Relaxed structures from a DFT study of Ga on Si's site next to Mg on Si's site in SiO2 (P3221)

They can include metastable forms, forms that only their symmetry keeps from distorting, and reference structures, such as a clean host or a free molecule. Many lattices were held, and may come from another functional. Learned potentials proposed many of the starting structures, and made any amorphous part.

A supercell with the defect (1 Ga, 1 Mg, 96 O and 46 Si atoms, charge -1), relaxed in r2SCAN:
144
Lattice="-12.2981 4.2602 0 -2.4596 -12.7805 0 7.3788 4.2602 10.8321" pbc="T T T"
Si -6.003 -10.475 0.033
Si -11.045 -2.007 -0.001
Si -1.206 -1.963 0.062
Si -8.496 2.155 0.083
Mg -13.518 -5.719 0.348
O -2.179 -5.973 0.559
O -6.931 -5.945 0.559
O -4.535 -10.277 0.651
O -4.635 -1.806 0.652
O -9.622 -1.707 0.699
O -7.04 2.34 0.724
O -12.022 2.519 0.657
O -12.074 -2.581 1.119
O -7.134 -2.479 1.123
O -9.195 -7.012 1.153
O -4.555 -6.738 1.174
O -9.584 1.77 1.206
O -4.53 1.791 1.208
O -2.172 -2.454 1.261
O -2.133 -10.967 1.595
Ga -10.906 -6.839 1.629
Si -1.247 -6.566 1.74
Si -6.033 -6.515 1.78
Si -3.66 -2.281 1.849
Si -8.576 -2.245 1.811
Si -11.062 1.949 1.83
Si -3.645 -10.77 1.942
Si -5.984 1.951 1.872
O -11.589 0.503 2.334
O -9.261 4.508 2.268
O -6.571 -7.905 2.394
O -1.859 -7.934 2.366
O -9.083 -3.636 2.427
O -4.179 -3.68 2.453
O -6.445 0.549 2.525
O -1.873 0.637 2.471
O -11.062 -5.389 2.73
O -1.142 -5.494 2.953
O -6.013 -5.447 3.002
O -8.439 -1.123 2.97
O -5.946 3.098 3.011
O -3.801 -9.611 3.102
O 1.202 -1.328 3.114
O -3.646 -1.2 3.05
Si -10.095 -4.353 3.479
Si -7.439 -8.534 3.606
Si -2.729 -8.524 3.623
Si -0.173 -4.351 3.555
Si -5.11 -4.272 3.633
Si -7.48 -0.009 3.635
Si -10.123 4.163 3.559
Si -2.685 -0.053 3.664
O -10.98 -3.201 4.208
O -1.066 -3.187 4.224
O 1.329 1.107 4.222
O -8.388 1.191 4.211
O -8.321 -7.41 4.342
O -6.069 -3.136 4.263
O -3.555 -7.34 4.357
O -3.62 1.027 4.407
O -9.15 -4.977 4.649
O -1.703 -9.154 4.709
O 0.8 -4.952 4.698
O -1.642 -0.675 4.737
O -3.984 3.619 4.716
O -9.131 3.669 4.746
O -4.155 -4.83 4.811
O -6.613 -0.639 4.839
Si 1.319 2.253 5.347
Si 1.307 -6.337 5.362
Si -8.524 -6.235 5.424
Si -6.077 -2.028 5.447
Si -1.086 -2.049 5.371
Si -8.483 2.338 5.351
Si -3.631 -6.194 5.49
Si -3.574 2.25 5.455
O -7.012 2.711 5.908
O -9.53 -1.843 6.012
O -4.584 -1.837 6.022
O 0.373 -1.828 6.02
O 2.787 2.516 5.977
O -2.168 -5.942 6.119
O -2.105 2.418 6.093
O -7.126 -5.84 6.157
O 0.29 -6.793 6.539
O -2.09 -2.525 6.544
O -7.052 -2.49 6.649
O 2.874 -2.464 6.551
O 0.378 1.769 6.575
O -4.607 1.906 6.645
O -7.068 6.044 6.591
O -4.656 -6.604 6.68
Si -6.119 2.156 7.141
Si -1.132 -6.49 7.234
Si 1.406 -2.276 7.186
Si -8.534 -2.208 7.24
Si -3.534 -2.234 7.183
Si -1.071 1.959 7.244
Si 3.755 2.047 7.187
Si -6.111 -6.317 7.33
O -6.801 0.798 7.636
O 0.956 -3.697 7.812
O -1.714 -7.844 7.886
O 3.276 -7.845 7.932
O -4 -3.59 7.919
O -1.521 0.583 7.943
O 3.224 0.683 7.861
O -4.176 5.091 7.994
O 3.797 -5.291 8.338
O 1.408 -1.135 8.335
O -3.488 -1.045 8.259
O 3.81 3.196 8.33
O -6.076 3.258 8.323
O -0.972 -5.385 8.395
O -1.035 3.093 8.392
O -5.983 -5.166 8.493
Si -7.617 0.218 8.924
Si 2.285 -8.474 9.04
Si -0.012 -4.235 8.992
Si -2.552 -0.002 9.046
Si 2.281 0.043 9.008
Si -0.136 4.249 9.049
Si -4.828 -4.223 9.131
Si -5.136 4.335 9.059
O -0.906 -3.003 9.51
O 3.64 -2.907 9.488
O 1.303 1.174 9.622
O 1.36 -7.319 9.676
O -3.481 1.165 9.656
O -1.137 5.276 9.771
O -6.103 5.417 9.754
O -3.87 -4.992 10.142
O -5.489 -3.038 10.107
O -6.618 -0.11 10.079
O 0.848 -4.823 10.229
O 3.181 -0.493 10.241
O -4.217 3.623 10.18
O 0.853 3.672 10.186
O 5.632 3.657 10.225
O -1.737 -0.672 10.269
O -4.367 -2.218 10.716
Si -1.026 -2.03 10.803
Si 3.72 -1.925 10.771
Si 1.287 2.258 10.821
